Computed values

With SevenNet-0 (machine-learned potential), we obtain for K2MnReF12 [R-3m] a Voigt–Reuss–Hill shear modulus of 4.80 GPa, a Young's modulus (Voigt–Reuss–Hill average) of 13.30 GPa, a c11 of 29.71 GPa, a c12 of 22.43 GPa, a c13 of 9.95 GPa and a c33 of 33.05 GPa.